Computed values

TiSe2, sheet by SCAN -> N(E) within ~0.2 eV of E$_{F}$ 0.249 states/eV per atom